H-passivated Si(100)-2×1 with each dimer atom bonded to one H, reaction Ge2H6 → GeH2(GeH3)* + H* (opening one of the surface's Si-Si bonds), 1.18 nm² supercell, gas pressure 10 Pa by transition-state theory on rev-vdW-DF2//r2SCAN+rVV10 (remark: this method missed its lab check on sticking probabilities) => Arrhenius activation energy at 250 °C, relative to the adsorbed state 2.04 eV, log10 of the rate constant from the adsorbed state in s⁻¹ at 250 °C -6.8, base-10 logarithm of the reverse rate coefficient in s⁻¹ at 250 °C -8.2, log10 of the reaction probability at 250 °C -20.4
protonolysis reaction MoOF4(g) + HCOOH(g) → MoO(HCOO)F3(g) + HF(g) by ωB97X-D3(BJ) => entropy of reaction at 298 K and 1 bar -22.0 J/(mol K), change in zero-point energy on reaction -7.0 kJ mol⁻¹
clean Cu(111), reaction HfCp2Me2 → Hf(C5H5)2Me* + Me* (HfCp2Me2 = bis(cyclopentadienyl)dimethylhafnium), 0.88 nm² supercell, gas pressure 10 Pa by transition-state theory on r2SCAN+rVV10 (remark: this method missed its lab check on sticking probabilities; a lower path may exist; with estimated vibrations) => Arrhenius activation energy at 250 °C, relative to the adsorbed state 0.76 eV, log10(ν / s⁻¹) of the reaction out of the adsorbed state at 250 °C 11.5, log10 of the rate constant from the adsorbed state in s⁻¹ at 250 °C 4.2, base-10 logarithm of the reverse rate coefficient in s⁻¹ at 250 °C 4.6, log10 of forward reaction events per site per second at 250 °C, disregarding the reverse reaction -0.7
the gas-phase dissociation TaI4 → TaI3 + I by PBE0-D3(BJ)//ωB97X-D3(BJ) (remark: not checked against measurements; includes a large, rough spin-orbit shift; a ground state's spin is unsure) => BDE at 0 K 3.18 eV